r2SCAN meta-GGA predicts that a Ga atom (bonded to 4 O; 3.25 Å from the defect) at interstitial H (charge -1; as a hydroxyl; nearest metals Ga at 2.4 Å, Zn at 2.6 Å, In at 2.6 Å, Ga at 3.0 Å and Ga at 3.1 Å) in low-density a-InGaZnO<sub>4</sub> model with ρ = 4.75 g·cm⁻³ (remark: not checked against measurements; a learned potential made the glass; metals trap two of the electrons, and in HSE06 such forms are almost never as stable as charge +1; includes a lasting rearrangement of the glass; without the cell's charged background, about 0.2 eV higher per unit of positive charge; with the core hole its sign may differ) has an initial-state chemical shift of the Ga 1s binding energy from its mean in the defect-free film of 0.22 eV and an initial-state contribution to the Ga 1s binding energy shift, referenced to the same atom with no defect present of 0.24 eV.